First-principles data

| Crystal | Space group | System | Method | Atomic volume [Å³/atom] |
|---|---|---|---|---|
| Al<sub>3</sub>Sb<sub>2</sub>As | I-4m2 | - | optB88-vdW | 28.3 |
| ZrTiO<sub>4</sub> | P-4m2 | P = 5 GPa | rigid-ion Morse (force field) | 10.8 |